Computed values

KHBr2 (space group No. 140), S atom occupying a Br lattice site (SBr), 1 of 16 replaced
functional: WC
substitution energy: 2.48 eV

Ba2CaReO6 (space group I4/m), V substituting for Re, 1 in 4
functional: HSE
remark: doubtful: it includes the strain energy of another functional's geometry
substitution energy: -3.37 eV